Q: What does PBEsol ΔSCF on r²SCAN+rVV10 geometries give for an F atom (bonded to Si, and to Hf of the surface; F-Si 1.80 Å, F-surface Hf 2.19 Å) of intact adsorbed SiF4 on bare monoclinic HfO2(-111) (coverage 0.76 per nm²) (remark: not checked against measurements; at best metastable, as a reacted form is lower)?
A: The F 1s binding energy shift relative to F bonded to Si in gas-phase SiF4 is -3.72 eV.